Calculated properties

We ran r²SCAN+rVV10//rev-vdW-DF2 on *AlF2I → *AlFI + *F on the Al/Rh-terminated RhAl(110) facet (remark: this method puts whole depositions too far uphill; a pose with a barely broken bond is lower) and found that its reaction energy E_rxn, non-interacting separate adsorbates is 0.42 eV.
When AlN(10-10), with one NH2 on each top Al and one H on each top N, after replacing 6.5 NH2 per nm² by Cl (lateral cell area of 0.93 nm²) is calculated with HSE06//r²SCAN+rVV10, the shift of the vacuum level from the unmodified surface, relative to the potential deep in the slab is 2.49 eV.
When the reaction OH* + OctSH → C8H17S* + H2O (OctSH = 1-octanethiol) on a-Al2O3 (7.2 OH/nm²) (lateral cell area: 2.22 nm²) is calculated with rev-vdW-DF2//r²SCAN+rVV10 (remark: r2SCAN+rVV10 missed its lab check on barriers; a lower path may exist; one patch of a glass that a learned potential made; the slab has a lower form), the activation energy Ea referenced to the adsorbed state is 1.08 eV and the apparent activation energy relative to the separated reactants is -0.08 eV.
When an isolated neutral Na–V atom pair (lowest state found, E(AB) − E(A) − E(B)) is calculated with scalar-relativistic Hartree-Fock (remark: not checked against measurements), the interatomic potential at 1 Å is 60.79 eV, the interatomic potential at 1.1 Å is 39.93 eV, the interatomic potential at 1.2 Å is 26.21 eV, the interatomic potential at 1.3 Å is 17.47 eV, the interatomic potential at 1.4 Å is 11.95 eV and the interatomic potential at 1.5 Å is 8.468 eV.
We ran harmonic transition-state theory on rev-vdW-DF2 on the MoCl5* + Si* → MoCl4* + SiCl* step on the (321) surface of Mo (remark: this method missed its lab check on barriers; the barrier may be far too high, as the path may not begin at the reactant's lowest pose; only an estimate, as no saddle converged) and found that its log₁₀(k1/s⁻¹), forward step, per site with θ = 1 for each adsorbed reactant, T = 200 °C is -8.8, its log₁₀(k1/s⁻¹), forward step, per site with θ = 1 for each adsorbed reactant, T = 300 °C is -4.9, its log₁₀(k1/s⁻¹), forward step, per site with θ = 1 for each adsorbed reactant, T = 400 °C is -2.2 and its common logarithm of the rate constant of the back reaction in s⁻¹ per site, at 300 °C and unit coverages is -4.1.
We ran r2SCAN meta-GGA on cubic Ge (germanium) [#227] (fully relaxed (111)[-1-12] shear deformation) (remark: past the first instability in r2SCAN; on a coarse k-mesh that may miss the band edges) and found that its Eg at the highest stress reached with r2SCAN is 0.00 eV.
We ran RPBE//r²SCAN+rVV10 on the etch reaction MgCl2(s) + 2 CO(g) → MgCl2(CO)2(g) of crystalline MgCl2 [R-3m] (remark: only r2SCAN+rVV10 has a lab check's verdict) and found that its overall ΔE per removed atom is 0.94 eV.
When Ta_Ti in a-TiSi (site average) is calculated with PBEsol on r²SCAN geometries (remark: not checked against measurements; a learned potential made the glass; sites were chosen for an easy hop of the host's atom), the binding energy to a neighboring Ti vacancy (positive = attractive) is 0.00 eV, the activation barrier for a jump into an adjacent vacant Ti site is 1.18 eV and the Ea(vacancy hop) − Ea(Ti self-hop), from barrier difference minus vacancy binding is 0.29 eV.
When the reaction O-[C4H12NSi]* + Zr(NMe2)4 → O-Zr(NMe2)3* + [C4H12NSi]NMe2 (Zr(NMe2)4 = tetrakis(dimethylamido)zirconium) at a full inhibitor layer of bis(dimethylamino)dimethylsilane (bound by SiMe2(NMe2)2 + H* → SiC4H12N* + C2H7N; 2.1 per nm²) on a-SiO2 (4.1 OH/nm²) (lateral cell area: 1.45 nm²) is calculated with HSE06-D3(BJ)//r²SCAN+rVV10 (remark: not checked against measurements; one patch of a glass that a learned potential made; the slab has a lower form), the energy of the adsorbed products relative to the separated reactants is 0.34 eV and the reaction energy between isolated reactants and isolated products is -0.29 eV.
We ran HSE06 hybrid DFT on the point defect Co_{B} in c-boron arsenide (total magnetization (μB): 2 for q = 0, 3 for q = -1) (remark: such values missed their lab check) and found that its relaxation energy in charge state 0, from the equilibrium geometry of charge state -1 is 0.07 eV, its SHR in charge state 0, from the geometry of charge state -1 is 3.3, its effective phonon energy ħΩ in charge state 0, along the 0/-1 configuration coordinate is 22 meV, its relaxation energy in charge state -1, from the equilibrium geometry of charge state 0 is 0.09 eV, its SHR in charge state -1, from the geometry of charge state 0 is 3.7 and its effective phonon energy ħΩ in charge state -1, along the 0/-1 configuration coordinate is 23 meV.
When an O vacancy occupied by a single H atom in amorphous In-Ga-Zn-O (In:Ga:Zn = 3:2:1) (mean over 4 sites with 2 In + 1 Ga + 1 Zn around the site) is calculated with HSE06 hybrid DFT (remark: a learned potential made the glass; not checked against measurements), the energy change per H on filling the vacancy from H2 gas (negative if energy is released), charge state 0 when empty and +1 when filled, EF = EC is -0.75 eV and the energy change per H on filling the vacancy from H2 gas (negative if energy is released), charge state +2 when empty and +1 when filled, EF = EC is -0.21 eV.
When the Pt_{Si}-Al_{Si} associate in Si (silicon) (charge 0, spin 1/2, about C1 symmetry, nucleus: Si with 4 Si at 2.35 to 2.36 Å, 3.77 Å from the atom with the most spin) is calculated with HSE06 hybrid DFT, the Voronoi spin population of the atom is 0.030 electrons, the s-orbital spin population in the atom's PAW sphere is 0.002 electrons, the p-orbital spin population in the atom's PAW sphere is 0.012 electrons and the integrated d spin density inside the atomic PAW sphere is 0.001 electrons.